Task: estimate the RPBE//rev-vdW-DF2 result for Cl loss from SiH2Cl2* to give SiH2Cl* and Cl* on the Si-terminated (10-12) facet of NbSi2 already carrying 16.9 Nb adatoms per nm² (1.53 nm² cell) (remark: the layer has a lower arrangement that the search missed; the surface itself rearranges; the layer is metastable; further bonds break past the saddle).
Answer: ETS relative to the gas-phase reactant -2.35 eV